First-principles data

| Formula | System | Theory | Remark | Result |
|---|---|---|---|---|
| 7-cation-layer free-standing (0001) slab of hexagonal wurtzite AlN (P63mc) | 2 × 2, OH⁻ and H⁺ adsorbed on the positive and negative faces respectively, 3 of each per cell, 1 In for Al per 33 Å² cell in the middle layers | PBEsol on r2SCAN+rVV10 geometries | not checked against measurements | solution energy (taking up wurtzite InN and giving off wurtzite AlN) 0.715 eV per In |
| freestanding HfO2 membrane with (001) faces and 6 cation layers, derived from the monoclinic P21/c polymorph | 2 In_Hf and 1 V_O in a bare 2×1 cell of 53 Å², dopants in the first subsurface cation layer | LDA on r2SCAN+rVV10 geometries | not checked against measurements | solution energy per In, taking up bixbyite In2O3 and giving off monoclinic HfO2 0.897 eV per In; doping-induced shift of the dopant-side vacuum level relative to the far-side vacuum level 0.34 eV |